Computed values

compound, symmetry, system, method, remark, result, observed
FeEuO3 (100) surface, Pnma, 8.0 Å thin film, DFT-PBEsol, not the ground state, electron work function 4.81 eV, -
Ru3V2Zr (110) surface, P4/mmm, 4.2 Å thin film, DFT (LDA), doubtful: it includes the strain energy of another functional's geometry, E_surf 2.79 J/m², -
GaInBa2O5, Ima2, -, rMS-RPBEl, doubtful: it includes the strain energy of another functional's geometry, formation energy -2.08 eV atom⁻¹, -
AlSb (aluminum antimonide), P42/mnm, "(100) face, 7.5 Å thin film", optPBE-vdW, -, E_vac − E_VBM 4.78 eV, AlSb (phase not stated): ionisation energy 5.22 eV (photothreshold)
TiRh3, Pm-3m, "(111) surface, 11.0 Å film", r2SCAN+SOC, -, E_surf 2.33 J/m², -
ZnPtBa, P63/mmc, -, DFT-HSE06, -, calculated VBM–CBM gap 0.00 eV, -
PdPtSc2, Fm-3m, -, MS-PBEl, doubtful: it includes the strain energy of another functional's geometry, formation energy -1.12 eV atom⁻¹, -
Mg3Y2Cu, R-3m, -, HISS, -, electronic DOS in a window of about ±0.4 eV centered on the Fermi energy 0.632 states/eV per atom, -
CsPbIBr2 (cesium lead iodide dibromide), Cmc21, -, DFT-r2SCAN, -, direction-averaged hole mass m_h (harmonic mean) 0.826 m0; G_VRH 6.74 GPa; VRH-averaged elastic modulus E 17.76 GPa; energy relative to the composition-weighted average of CsPbI3 and CsPbBr3 in their Cmcm forms 4.384 meV/atom; isotropic Poisson ratio (VRH) 0.318; polycrystalline P-wave velocity 2.252 km/s, -
GaRh5Mg2B2, P4/mbm, "point defect Zn_Ga, site fraction 1/4", DFT-PBEsol, -, ΔE_sub 0.79 eV, -
Ru2TiSi (110) surface, Fm-3m, 10.5 Å thin film, DFT-r2SCAN, -, electronic DOS in a window of about ±0.2 eV centered on the Fermi energy 0.390 states/eV per atom, -
NaBiZr2O6, R3, "Pb substituting for Bi, 1 in 4", DFT-PBEsol, -, net spin magnetic moment per cell 1 μ_B; maximum local spin moment 0.166 μ_B, -